Simulation summary

compound, symmetry, case, method, remark, ¹¹B nuclear quadrupole coupling eQV_zz/h [MHz], Voronoi atomic spin population ρ [electrons]
β-Si3N4, P63/m, "B on Si's site next to O on N's site, charge -1, spin 1/2, on the N site with 3 Si at a mean 1.74 Å, about C1 symmetry, nucleus: B with 3 N at 1.52 to 1.55 Å and 1 Si at 2.27 Å, part of the defect and with the most spin", r2SCAN on HSE06 geometries, this charge is never the stable one, 0.32, 0.499